SrPbS₂ (space group P4/mmm)
functional: r2SCAN
remark: doubtful
ΔE_mix vs. Fm3̄m PbS and Fm3̄m SrS: -12.81 meV atom⁻¹